Relaxed structures from a DFT study of Nb on Si's site at the Si core of the basal 30° Shockley partial in SiC (P63mc)

They can include metastable forms and reference structures, such as a clean host or a free molecule. Learned potentials proposed many of the starting structures, and made any amorphous part.

The defect in the dipole's cell (C448NbSi447, net moment 1 μB), relaxed in r2SCAN:
896
Lattice="19.1785 -20.1684 -0.681 18.2296 20.1684 0.7312 0 0 12.3107" pbc="T T T"
Si 11.869 0.266 0.045
C 24.374 -2.806 0.144
Si 20.805 -2.2 0.122
Si 26.135 -2.149 0.144
C 15.393 -0.329 0.084
C 17.273 -17.956 0.197
Si 20.837 -17.332 0.198
C 20.89 -5.354 0.232
Si 19.099 -4.729 0.222
C 19.042 -2.834 0.152
Si 15.488 -2.218 0.19
C 15.554 -15.434 0.29
C 20.889 -15.442 0.25
Si 19.114 -14.808 0.262
C 19.141 -12.913 0.291
C 24.502 -12.926 0.311
Si 15.585 -12.288 0.326
Si 20.925 -12.29 0.29
C 15.592 -10.403 0.324
C 20.93 -10.398 0.299
Si 17.368 -9.772 0.3
Si 22.712 -9.764 0.318
C 17.36 -7.879 0.28
C 22.702 -7.863 0.308
Si 15.581 -7.261 0.296
Si 20.914 -7.245 0.276
C 15.56 -5.375 0.268
C 26.258 -5.323 0.326
Si 13.78 -4.755 0.309
Si 24.452 -4.701 0.255
C 13.74 -2.862 0.273
Si 10.25 -2.318 0.336
C 13.806 -12.903 0.366
C 10.257 -10.391 0.427
C 26.287 -10.402 0.378
Si 12.037 -9.774 0.376
Si 28.071 -9.765 0.448
C 12.033 -7.892 0.355
Si 10.253 -7.285 0.417
Si 26.274 -7.222 0.375
C 10.25 -5.413 0.42
C 28.064 -7.848 0.474
Si 8.48 -4.785 0.495
Si 29.917 -4.73 0.497
C 8.488 -2.906 0.535
C 30.005 -2.874 0.472
C 31.69 -5.369 0.596
Si 8.668 0.249 0.591
C 3.225 -2.845 0.668
Si 5.002 -2.221 0.651
Si 31.772 -2.193 0.684
C 5.077 -0.327 0.749
C 31.885 -0.301 0.848
Si 3.329 0.313 0.779
Si 35.426 0.322 0.844
Si 30.146 0.334 0.944
C 3.428 2.203 0.874
Si 7.052 2.788 0.937
C 8.849 2.116 0.988
C 30.205 2.244 1.032
Si 33.742 2.846 0.968
C 7.091 4.686 0.995
Si 5.304 5.339 0.963
Si 7.112 7.861 1.037
Si 28.481 2.97 1.147
Si 10.698 5.298 1.12
Si 32.018 5.376 1.073
C 10.69 7.213 1.121
C 28.491 4.827 1.166
Si 26.71 5.42 1.241
C 26.709 7.298 1.232
Si 12.473 7.854 1.204
Si 28.488 7.905 1.173
C 12.465 9.756 1.215
Si 24.928 10.399 1.227
C 24.93 12.28 1.223
Si 12.481 12.914 1.246
C 24.996 2.254 1.315
C 12.497 4.685 1.256
C 23.181 4.753 1.321
Si 16.077 5.35 1.325
Si 21.404 5.373 1.341
C 16.053 7.246 1.282
C 21.384 7.265 1.308
Si 17.829 7.876 1.303
Si 23.154 7.897 1.283
C 17.82 9.765 1.291
C 23.151 9.776 1.265
Si 14.252 10.387 1.261
Si 19.599 10.399 1.292
C 14.26 12.285 1.282
C 19.607 12.292 1.299
Si 17.832 12.914 1.308
Si 23.161 12.908 1.269
C 17.859 14.804 1.341
C 23.177 14.791 1.301
Si 16.089 15.437 1.341
Si 21.414 15.431 1.338
Si 25.064 0.354 1.43
C 14.34 2.191 1.42
C 19.705 2.216 1.424
Si 12.524 2.787 1.352
Si 17.917 2.837 1.424
Si 23.221 2.865 1.369
C 17.865 4.726 1.356
C 16.144 17.333 1.404
Si 17.931 17.964 1.42
C 23.334 -0.297 1.518
Si 19.803 0.321 1.529
C 18.008 19.86 1.499
C 18.056 -0.321 1.57
Si 14.451 0.299 1.597
C 19.934 -17.958 1.723
Si 18.169 -17.328 1.743
C 16.389 -2.846 1.728
C 21.712 -2.823 1.685
C 26.982 -2.788 1.724
Si 18.144 -2.21 1.68
Si 23.479 -2.183 1.67
C 12.662 -0.351 1.692
C 18.217 -15.438 1.796
Si 16.448 -14.804 1.827
Si 21.793 -14.815 1.798
C 21.819 -12.916 1.827
Si 18.252 -12.29 1.834
Si 23.606 -12.294 1.848
C 18.259 -10.401 1.838
Si 20.037 -9.768 1.834
C 14.694 -7.88 1.844
C 20.028 -7.872 1.818
Si 18.245 -7.253 1.812
C 18.221 -5.365 1.775
C 23.572 -5.335 1.806
Si 16.438 -4.739 1.789
Si 21.772 -4.718 1.765
Si 12.827 -2.233 1.805
C 16.471 -12.912 1.856
Si 12.924 -12.274 1.915
C 12.928 -10.397 1.906
C 23.608 -10.397 1.864
Si 14.702 -9.771 1.866
Si 25.391 -9.761 1.908
C 25.383 -7.851 1.91
Si 12.913 -7.266 1.882
Si 23.592 -7.232 1.851
C 12.893 -5.379 1.865
Si 11.113 -4.758 1.942
Si 27.126 -4.67 1.875
C 11.067 -2.832 1.949
Si 9.365 -9.774 1.975
C 9.363 -7.899 1.961
Si 7.591 -7.276 2.022
Si 28.962 -7.204 2.031
C 7.599 -5.401 2.045
C 28.969 -5.259 2.041
Si 5.841 -4.75 2.105
Si 7.667 -2.259 2.116
Si 32.59 -4.724 2.161
C 5.879 -2.856 2.164
C 32.645 -2.825 2.235
Nb 28.99 -2.287 2.193
Si 2.354 -2.208 2.217
C 7.828 -0.366 2.194
Si 34.445 -2.201 2.27
C 2.424 -0.313 2.295
Si 0.672 0.32 2.319
Si 6.028 0.288 2.277
C 34.529 -0.305 2.373
Si 32.77 0.331 2.414
Si 27.636 0.56 2.375
C 6.127 2.176 2.444
Si 4.346 2.821 2.43
C 29.294 -0.219 2.524
C 32.848 2.221 2.503
C 4.396 4.714 2.487
Si 9.781 2.728 2.618
Si 31.094 2.864 2.575
C 9.792 4.647 2.623
C 31.127 4.753 2.619
Si 8.001 5.311 2.557
C 8.008 7.223 2.582
Si 9.793 7.851 2.65
C 27.614 2.381 2.714
Si 29.371 5.42 2.697
C 29.377 7.297 2.705
C 9.787 9.758 2.676
Si 11.567 10.397 2.743
Si 25.848 2.923 2.826
C 25.825 4.795 2.799
Si 13.395 5.33 2.797
Si 24.053 5.399 2.844
C 13.376 7.232 2.758
C 18.722 7.255 2.849
C 24.043 7.283 2.82
Si 15.156 7.865 2.809
Si 20.494 7.884 2.845
Si 25.818 7.904 2.777
C 15.146 9.757 2.806
C 20.488 9.77 2.829
C 25.816 9.777 2.758
Si 16.928 10.393 2.828
Si 22.264 10.402 2.809
C 11.566 12.31 2.771
C 16.936 12.29 2.843
C 22.27 12.29 2.811
Si 15.158 12.914 2.831
Si 20.499 12.914 2.839
C 11.607 2.137 2.894
C 22.355 2.23 2.927
Si 15.239 2.825 2.947
Si 20.575 2.848 2.949
C 15.191 4.714 2.865
C 20.527 4.736 2.891
Si 18.745 5.361 2.888
C 15.186 14.807 2.864
C 20.521 14.801 2.871
Si 18.755 15.436 2.889
C 18.803 17.33 2.949
C 26.038 -0.245 2.982
Si 22.441 0.335 3.041
C 17.037 2.207 2.972
C 15.402 -0.333 3.128
C 20.694 -0.311 3.088
Si 17.147 0.311 3.084
C 19.042 -2.834 3.234
Si 20.804 -2.199 3.206
Si 26.184 -2.119 3.246
C 17.274 -17.955 3.274
Si 20.838 -17.332 3.273
C 20.889 -15.442 3.327
Si 19.115 -14.809 3.339
C 15.561 -5.376 3.342
C 20.89 -5.354 3.313
Si 19.099 -4.729 3.302
Si 24.463 -4.691 3.345
C 13.74 -2.866 3.33
C 24.408 -2.789 3.257
Si 15.488 -2.222 3.255
Si 11.791 0.256 3.293
C 15.554 -15.432 3.367
C 13.807 -12.902 3.444
C 19.141 -12.913 3.368
C 24.5 -12.923 3.389
Si 15.585 -12.287 3.402
Si 20.925 -12.29 3.367
C 15.592 -10.403 3.399
C 20.931 -10.399 3.376
Si 17.368 -9.772 3.377
Si 22.712 -9.764 3.396
C 12.033 -7.892 3.432
C 17.36 -7.879 3.356
C 22.702 -7.863 3.387
Si 15.581 -7.261 3.373
Si 20.914 -7.245 3.355
C 26.267 -5.308 3.425
Si 13.781 -4.758 3.382
C 10.257 -10.389 3.505
C 26.288 -10.401 3.457
Si 12.037 -9.774 3.452
Si 28.071 -9.764 3.522
C 28.065 -7.846 3.548
Si 10.253 -7.287 3.485
Si 26.277 -7.215 3.461
C 10.248 -5.416 3.491
Si 8.477 -4.79 3.584
C 8.475 -2.917 3.645
Si 10.229 -2.316 3.596
C 31.689 -5.355 3.679
Si 29.922 -4.7 3.656
C 3.225 -2.844 3.739
Si 5.003 -2.221 3.72
Si 31.816 -2.176 3.818
C 5.086 -0.326 3.792
Si 3.333 0.313 3.836
Si 8.595 0.263 3.84
C 30.073 -2.833 3.863
Si 35.431 0.323 3.923
C 3.43 2.203 3.949
C 31.879 -0.282 3.955
Si 30.12 0.384 4.048
Si 7.037 2.804 4.022
Si 33.743 2.848 4.046
Si 5.301 5.344 4.042
C 8.813 2.14 4.084
C 30.215 2.262 4.133
C 7.083 4.696 4.074
Si 7.112 7.862 4.115
C 10.218 -0.506 4.158
Si 28.477 2.934 4.237
C 28.487 4.808 4.249
Si 10.7 5.298 4.194
Si 32.02 5.377 4.152
C 10.691 7.214 4.197
C 12.503 4.689 4.327
Si 26.712 5.417 4.32
C 26.71 7.296 4.31
Si 12.473 7.854 4.28
Si 28.488 7.907 4.252
C 12.465 9.756 4.291
C 23.151 9.777 4.343
Si 14.251 10.389 4.338
Si 24.928 10.4 4.304
C 24.931 12.282 4.299
Si 12.479 12.921 4.326
Si 23.161 12.909 4.345
C 24.996 2.263 4.39
Si 12.537 2.797 4.423
Si 23.222 2.867 4.445
C 17.864 4.725 4.434
C 23.181 4.754 4.398
Si 16.076 5.348 4.404
Si 21.404 5.374 4.418
C 16.053 7.245 4.36
C 21.384 7.265 4.386
Si 17.829 7.876 4.381
Si 23.154 7.897 4.361
C 17.82 9.765 4.369
Si 19.599 10.398 4.37
C 14.258 12.289 4.359
C 19.607 12.292 4.378
Si 17.832 12.914 4.387
C 17.86 14.804 4.419
C 23.177 14.792 4.374
Si 16.09 15.438 4.42
Si 21.414 15.431 4.413
Si 25.106 0.371 4.494
C 14.357 2.192 4.492
C 19.702 2.216 4.504
Si 17.914 2.836 4.502
C 16.145 17.334 4.484
Si 17.932 17.964 4.498
C 23.356 -0.287 4.583
Si 19.793 0.321 4.609
C 18.01 19.86 4.579
C 12.847 -0.366 4.748
C 18.037 -0.319 4.651
Si 14.536 0.298 4.659
C 19.937 -17.959 4.8
Si 18.171 -17.329 4.821
Si 21.775 -4.716 4.844
C 16.378 -2.842 4.807
C 21.719 -2.82 4.765
Si 18.137 -2.208 4.759
Si 23.486 -2.172 4.756
C 18.217 -15.439 4.874
Si 16.448 -14.804 4.906
Si 21.79 -14.811 4.876
C 16.471 -12.911 4.934
C 21.817 -12.914 4.905
Si 18.251 -12.289 4.912
Si 23.606 -12.294 4.926
C 18.258 -10.401 4.915
C 23.608 -10.397 4.942
Si 14.707 -9.777 4.944
Si 20.037 -9.768 4.912
C 14.704 -7.893 4.922
C 20.026 -7.872 4.896
Si 18.243 -7.253 4.889
Si 23.592 -7.232 4.929
C 12.927 -5.418 4.942
C 18.218 -5.364 4.853
C 23.573 -5.337 4.884
Si 16.432 -4.737 4.867
C 27.219 -2.726 4.856
Si 12.872 -2.26 4.879
Si 12.925 -12.273 4.993
C 12.929 -10.396 4.984
Si 25.392 -9.761 4.986
C 9.366 -7.891 5.04
C 25.384 -7.85 4.99
Si 12.929 -7.286 4.959
Si 11.153 -4.837 5.016
Si 27.193 -4.657 4.96
C 11.167 -3.008 5.019
Si 9.366 -9.771 5.053
Si 7.59 -7.278 5.101
Si 28.965 -7.226 5.11
C 7.592 -5.405 5.125
C 28.974 -5.325 5.131
Si 5.831 -4.756 5.183
Si 32.6 -4.719 5.245
C 5.846 -2.869 5.243
Si 7.604 -2.25 5.198
C 32.688 -2.825 5.337
Si 2.361 -2.208 5.295
Si 29.057 -2.137 5.271
C 7.616 -0.357 5.295
Si 34.464 -2.198 5.362
C 2.443 -0.313 5.372
Si 0.681 0.318 5.397
Si 5.931 0.304 5.368
C 29.178 -0.255 5.548
C 34.541 -0.303 5.452
Si 32.788 0.338 5.488
C 6.103 2.189 5.524
Si 4.335 2.832 5.51
C 32.856 2.227 5.585
C 4.389 4.721 5.565
Si 8.003 5.311 5.634
Si 9.8 2.741 5.685
Si 31.104 2.876 5.657
C 9.797 4.654 5.7
C 31.131 4.76 5.7
C 8.008 7.223 5.659
Si 9.793 7.851 5.727
C 27.593 2.374 5.785
Si 29.373 5.424 5.768
C 13.374 7.23 5.836
C 29.378 7.299 5.78
C 9.787 9.758 5.752
C 25.817 9.78 5.836
Si 11.571 10.394 5.821
C 11.571 12.301 5.848
C 10.245 -0.515 5.898
Si 25.838 2.929 5.9
C 15.189 4.714 5.946
C 25.822 4.798 5.878
Si 13.393 5.327 5.878
Si 24.051 5.401 5.921
C 18.722 7.255 5.926
C 24.043 7.285 5.898
Si 15.155 7.865 5.887
Si 20.495 7.884 5.922
Si 25.818 7.905 5.854
C 15.145 9.758 5.883
C 20.488 9.77 5.907
Si 16.928 10.393 5.906
Si 22.264 10.403 5.887
C 16.936 12.29 5.92
C 22.272 12.292 5.888
Si 15.159 12.914 5.909
Si 20.5 12.915 5.917
C 15.191 14.805 5.944
C 20.523 14.802 5.949
C 25.951 -0.283 6.038
C 11.638 2.155 5.953
C 22.357 2.231 6.005
Si 15.235 2.824 6.028
Si 20.577 2.848 6.027
C 20.528 4.736 5.969
Si 18.746 5.361 5.965
Si 18.757 15.437 5.968
C 18.806 17.332 6.027
Si 22.452 0.337 6.109
Si 27.594 0.556 6.149
C 17.034 2.207 6.054
C 15.392 -0.329 6.239
C 20.702 -0.31 6.16
Si 11.868 0.266 6.2
Si 17.142 0.312 6.182
C 19.043 -2.833 6.309
C 24.432 -2.799 6.322
Si 15.487 -2.218 6.345
Si 20.807 -2.199 6.282
Si 26.213 -2.135 6.325
C 17.275 -17.955 6.354
Si 20.838 -17.332 6.353
C 15.555 -15.432 6.447
C 20.889 -15.441 6.405
Si 19.115 -14.808 6.417
C 19.141 -12.913 6.446
Si 20.925 -12.29 6.445
C 17.359 -7.879 6.435
Si 20.914 -7.245 6.432
C 15.559 -5.375 6.423
C 20.89 -5.354 6.389
Si 19.099 -4.729 6.379
Si 24.47 -4.696 6.419
C 13.739 -2.862 6.428
C 13.807 -12.901 6.523
C 24.502 -12.927 6.466
Si 15.585 -12.287 6.482
C 15.592 -10.403 6.48
C 20.93 -10.399 6.454
C 26.287 -10.404 6.534
Si 12.037 -9.774 6.531
Si 17.368 -9.772 6.455
Si 22.712 -9.764 6.473
C 12.033 -7.892 6.51
C 22.701 -7.863 6.464
Si 15.58 -7.261 6.451
Si 26.283 -7.211 6.537
C 26.28 -5.297 6.496
Si 13.78 -4.755 6.464
Si 10.25 -2.317 6.491
C 10.257 -10.39 6.583
Si 28.07 -9.769 6.602
C 28.064 -7.857 6.627
Si 10.253 -7.285 6.572
C 10.25 -5.413 6.575
Si 8.48 -4.785 6.65
Si 29.9 -4.696 6.703
C 8.487 -2.906 6.69
Si 8.668 0.249 6.746
C 31.679 -5.347 6.753
C 3.225 -2.844 6.823
C 29.954 -2.8 6.795
Si 5.002 -2.221 6.806
Si 31.772 -2.189 6.863
C 5.077 -0.327 6.904
Si 3.329 0.313 6.934
C 31.89 -0.293 7.008
Si 35.431 0.324 7.003
C 3.428 2.203 7.03
Si 30.152 0.35 7.089
C 8.849 2.116 7.143
Si 7.051 2.788 7.092
Si 33.745 2.848 7.127
C 7.091 4.686 7.149
Si 5.304 5.338 7.118
C 30.207 2.247 7.194
Si 32.02 5.379 7.232
Si 7.112 7.86 7.192
Si 28.482 2.973 7.305
C 28.492 4.829 7.322
Si 10.698 5.298 7.275
C 10.69 7.213 7.276
Si 28.488 7.905 7.329
C 12.497 4.685 7.412
Si 26.711 5.421 7.397
C 16.053 7.246 7.437
C 26.709 7.298 7.387
Si 12.473 7.854 7.359
Si 23.155 7.897 7.439
C 12.466 9.754 7.369
C 17.82 9.765 7.447
C 23.151 9.776 7.421
Si 14.25 10.39 7.416
Si 19.599 10.399 7.447
Si 24.928 10.399 7.383
C 14.256 12.291 7.437
C 24.931 12.28 7.378
Si 12.475 12.925 7.403
Si 23.161 12.908 7.425
C 24.998 2.252 7.469
Si 12.524 2.787 7.507
Si 23.222 2.865 7.524
C 17.865 4.727 7.511
C 23.182 4.753 7.476
Si 16.077 5.35 7.481
Si 21.404 5.373 7.496
C 21.385 7.264 7.463
Si 17.829 7.876 7.458
C 19.607 12.292 7.455
Si 17.832 12.914 7.464
C 17.861 14.804 7.497
C 23.178 14.791 7.456
Si 16.092 15.439 7.499
Si 21.415 15.431 7.493
Si 25.072 0.351 7.586
C 14.34 2.191 7.575
C 19.704 2.217 7.58
Si 17.916 2.838 7.579
C 16.155 17.334 7.57
Si 17.937 17.964 7.581
C 18.055 -0.321 7.725
C 23.339 -0.297 7.673
Si 19.802 0.322 7.684
C 18.011 19.86 7.657
C 21.724 -2.823 7.838
Si 18.142 -2.209 7.835
Si 23.497 -2.182 7.829
C 12.662 -0.351 7.847
Si 14.45 0.299 7.753
C 19.935 -17.958 7.879
Si 18.171 -17.327 7.9
C 18.22 -5.365 7.929
Si 16.437 -4.739 7.944
Si 21.776 -4.719 7.92
C 16.387 -2.846 7.883
C 27.206 -2.72 7.949
C 18.218 -15.438 7.952
Si 16.449 -14.804 7.984
Si 21.793 -14.815 7.953
C 16.472 -12.912 8.012
C 21.819 -12.916 7.982
Si 18.252 -12.29 7.99
Si 23.606 -12.295 8.003
C 18.259 -10.402 7.993
C 23.608 -10.398 8.018
Si 14.702 -9.771 8.021
Si 20.037 -9.769 7.989
C 14.693 -7.88 8
C 20.026 -7.873 7.973
Si 12.913 -7.266 8.037
Si 18.244 -7.253 7.967
Si 23.593 -7.232 8.006
C 12.893 -5.379 8.02
C 23.576 -5.336 7.959
Si 27.189 -4.655 8.043
Si 12.826 -2.233 7.96
Si 12.924 -12.274 8.072
C 12.927 -10.397 8.062
Si 9.365 -9.774 8.13
Si 25.392 -9.761 8.062
C 9.363 -7.899 8.117
C 25.384 -7.849 8.064
Si 11.113 -4.758 8.098
C 11.066 -2.832 8.105
Si 7.591 -7.276 8.177
Si 28.964 -7.226 8.184
C 7.6 -5.401 8.2
C 28.974 -5.322 8.2
Si 5.841 -4.75 8.261
Si 32.588 -4.721 8.319
C 5.879 -2.856 8.319
Si 7.667 -2.259 8.272
Si 29.053 -2.156 8.306
C 7.829 -0.366 8.35
C 32.646 -2.825 8.396
Si 2.357 -2.208 8.374
Si 34.445 -2.2 8.431
Si 6.028 0.288 8.432
C 2.425 -0.313 8.451
C 34.529 -0.305 8.53
Si 0.674 0.32 8.476
Si 27.633 0.551 8.509
C 29.272 -0.29 8.628
Si 32.769 0.33 8.571
C 6.127 2.176 8.6
Si 4.346 2.82 8.585
C 4.395 4.713 8.642
C 32.849 2.22 8.661
Si 31.095 2.862 8.734
Si 8.001 5.31 8.713
C 8.008 7.221 8.736
Si 9.781 2.728 8.773
C 9.792 4.647 8.779
C 31.127 4.751 8.777
Si 9.793 7.849 8.805
C 9.787 9.754 8.83
C 27.619 2.369 8.866
Si 29.371 5.418 8.854
C 13.376 7.232 8.913
C 29.377 7.296 8.861
Si 25.818 7.903 8.933
C 25.816 9.777 8.914
Si 11.57 10.392 8.898
C 11.57 12.301 8.925
C 11.607 2.137 9.05
Si 25.851 2.918 8.98
C 15.191 4.714 9.02
C 20.527 4.736 9.047
C 25.828 4.791 8.953
Si 13.395 5.33 8.953
Si 18.745 5.361 9.043
Si 24.054 5.397 8.999
C 18.722 7.255 9.004
C 24.044 7.282 8.975
Si 15.155 7.866 8.964
Si 20.495 7.884 9
C 15.145 9.759 8.961
C 20.488 9.77 8.984
Si 16.928 10.394 8.983
Si 22.264 10.402 8.964
C 16.935 12.291 8.998
C 22.271 12.29 8.966
Si 15.156 12.915 8.986
Si 20.499 12.914 8.995
C 15.185 14.808 9.02
C 20.523 14.801 9.026
Si 18.757 15.436 9.046
C 26.048 -0.249 9.139
C 17.036 2.207 9.127
C 22.354 2.23 9.081
Si 15.238 2.825 9.103
Si 20.575 2.848 9.104
C 18.808 17.329 9.107
C 20.694 -0.311 9.24
Si 17.147 0.311 9.239
Si 22.441 0.336 9.193
C 15.401 -0.333 9.283
C 17.274 -17.955 9.43
Si 20.839 -17.332 9.429
C 19.04 -2.834 9.385
C 24.437 -2.79 9.399
Si 15.488 -2.222 9.41
Si 20.802 -2.199 9.355
Si 26.227 -2.122 9.413
Si 11.791 0.256 9.448
C 15.555 -15.433 9.523
C 20.89 -15.442 9.483
Si 19.115 -14.809 9.495
C 19.141 -12.913 9.524
C 24.499 -12.924 9.544
Si 20.925 -12.29 9.522
C 20.93 -10.399 9.531
Si 17.368 -9.772 9.532
Si 22.711 -9.766 9.55
C 17.36 -7.88 9.512
C 22.7 -7.866 9.539
Si 15.581 -7.261 9.528
Si 20.913 -7.246 9.509
C 15.56 -5.376 9.498
C 20.888 -5.356 9.465
Si 13.781 -4.758 9.537
Si 19.098 -4.729 9.455
Si 24.471 -4.693 9.495
C 13.74 -2.866 9.485
C 13.807 -12.902 9.599
Si 15.586 -12.287 9.558
C 15.592 -10.403 9.554
C 26.286 -10.407 9.61
Si 12.037 -9.774 9.607
C 12.033 -7.892 9.588
Si 10.253 -7.287 9.64
Si 26.28 -7.216 9.611
C 10.248 -5.416 9.646
C 26.276 -5.304 9.571
C 10.257 -10.389 9.661
Si 28.069 -9.772 9.677
C 28.062 -7.862 9.7
Si 8.477 -4.79 9.739
C 31.675 -5.351 9.831
Si 29.892 -4.704 9.772
C 8.475 -2.917 9.801
C 29.935 -2.807 9.834
Si 10.229 -2.316 9.752
C 3.227 -2.844 9.895
Si 5.004 -2.221 9.876
Si 31.754 -2.19 9.938
C 5.086 -0.326 9.948
Si 3.333 0.313 9.991
Si 8.595 0.263 9.996
C 31.862 -0.295 10.1
Si 35.429 0.322 10.078
C 3.431 2.203 10.105
Si 30.103 0.349 10.18
C 8.813 2.139 10.24
Si 7.037 2.803 10.178
Si 33.743 2.847 10.202
C 7.083 4.696 10.229
Si 5.3 5.343 10.197
C 10.218 -0.506 10.314
C 30.205 2.238 10.276
Si 10.7 5.298 10.35
Si 32.02 5.376 10.308
Si 7.111 7.859 10.269
Si 28.474 2.924 10.392
C 28.486 4.801 10.404
C 10.691 7.213 10.353
Si 12.474 7.853 10.436
Si 28.488 7.907 10.407
C 12.466 9.753 10.446
C 24.996 2.262 10.543
C 12.503 4.689 10.483
Si 26.713 5.414 10.475
C 16.052 7.245 10.515
C 21.385 7.265 10.541
C 26.71 7.294 10.465
Si 17.829 7.875 10.536
Si 23.155 7.896 10.516
C 17.82 9.765 10.524
C 23.151 9.776 10.498
Si 14.25 10.389 10.493
Si 19.599 10.398 10.525
Si 24.928 10.4 10.46
C 14.255 12.291 10.515
C 19.607 12.291 10.533
C 24.931 12.281 10.455
Si 12.474 12.922 10.48
Si 17.832 12.914 10.542
Si 23.161 12.909 10.5
C 23.178 14.792 10.529
Si 25.106 0.371 10.646
C 14.357 2.192 10.647
Si 12.537 2.797 10.578
Si 23.222 2.866 10.599
C 17.864 4.725 10.59
C 23.181 4.754 10.553
Si 16.076 5.348 10.559
Si 21.404 5.373 10.573
C 17.86 14.804 10.574
Si 16.09 15.438 10.574
Si 21.415 15.431 10.569
C 16.148 17.333 10.638
C 23.354 -0.289 10.732
C 19.702 2.215 10.658
Si 17.914 2.836 10.657
Si 17.934 17.964 10.654
C 18.01 19.86 10.734
C 18.037 -0.32 10.805
Si 14.536 0.298 10.815
Si 19.793 0.32 10.763
C 21.711 -2.822 10.907
Si 18.137 -2.209 10.913
Si 23.476 -2.177 10.89
C 12.847 -0.366 10.904
C 19.937 -17.959 10.956
Si 18.171 -17.329 10.977
C 18.218 -15.439 11.029
Si 21.79 -14.811 11.031
Si 18.243 -7.253 11.044
C 18.218 -5.364 11.007
C 23.57 -5.341 11.029
Si 16.433 -4.737 11.022
Si 21.773 -4.718 10.993
C 16.378 -2.842 10.962
C 27.181 -2.737 11.027
Si 12.872 -2.26 11.034
Si 16.448 -14.805 11.061
C 16.471 -12.911 11.089
C 21.817 -12.914 11.06
Si 12.925 -12.274 11.148
Si 18.252 -12.29 11.068
Si 23.605 -12.295 11.081
C 12.928 -10.396 11.139
C 18.258 -10.402 11.071
C 23.607 -10.399 11.097
Si 14.707 -9.777 11.099
Si 20.037 -9.769 11.067
Si 25.391 -9.764 11.138
C 14.704 -7.893 11.077
C 20.026 -7.873 11.051
C 25.381 -7.856 11.138
Si 12.93 -7.286 11.115
Si 23.591 -7.235 11.079
C 12.927 -5.418 11.098
Si 27.179 -4.666 11.118
Si 9.366 -9.771 11.208
C 9.366 -7.891 11.195
Si 11.154 -4.837 11.172
C 11.167 -3.008 11.174
Si 7.59 -7.278 11.256
Si 28.961 -7.235 11.255
C 7.592 -5.405 11.28
C 28.964 -5.34 11.264
Si 5.831 -4.756 11.339
Si 32.593 -4.727 11.392
C 5.847 -2.869 11.399
Si 7.604 -2.251 11.354
Si 29.017 -2.154 11.35
C 32.661 -2.832 11.459
Si 2.361 -2.208 11.451
Si 34.45 -2.201 11.501
C 7.617 -0.357 11.45
C 2.443 -0.313 11.527
Si 5.931 0.304 11.524
C 34.533 -0.306 11.602
Si 0.68 0.318 11.552
Si 32.777 0.33 11.636
C 29.162 -0.274 11.695
C 6.103 2.189 11.68
C 32.851 2.221 11.736
Si 4.335 2.832 11.666
C 4.389 4.721 11.721
Si 9.8 2.741 11.841
Si 31.097 2.864 11.805
Si 8.003 5.311 11.79
C 8.008 7.223 11.815
C 27.59 2.365 11.941
C 9.797 4.654 11.856
C 31.129 4.753 11.851
Si 29.373 5.42 11.922
C 29.378 7.297 11.934
Si 9.793 7.85 11.883
C 9.786 9.757 11.909
C 25.822 4.796 12.033
Si 13.393 5.327 12.034
C 13.374 7.23 11.993
Si 15.155 7.865 12.042
Si 25.818 7.904 12.009
C 15.145 9.757 12.038
C 25.817 9.779 11.991
Si 11.57 10.391 11.975
Si 22.264 10.403 12.042
C 11.57 12.297 12.003
C 22.271 12.292 12.044
C 10.245 -0.515 12.054
C 11.638 2.155 12.109
Si 25.837 2.926 12.055
C 15.189 4.713 12.101
C 20.528 4.736 12.124
Si 18.746 5.361 12.12
Si 24.051 5.4 12.077
C 18.722 7.255 12.081
C 24.043 7.284 12.053
Si 20.495 7.884 12.078
C 20.488 9.77 12.062
Si 16.928 10.393 12.061
C 16.936 12.289 12.075
Si 15.158 12.913 12.064
Si 20.499 12.915 12.072
C 15.188 14.804 12.096
C 20.523 14.802 12.104
Si 18.756 15.436 12.123
C 25.937 -0.283 12.195
C 17.034 2.207 12.209
C 22.358 2.23 12.159
Si 15.235 2.824 12.183
Si 20.577 2.847 12.181
C 18.807 17.331 12.182
C 20.701 -0.311 12.314
Si 17.143 0.312 12.338
Si 22.451 0.335 12.261
Si 27.588 0.545 12.314
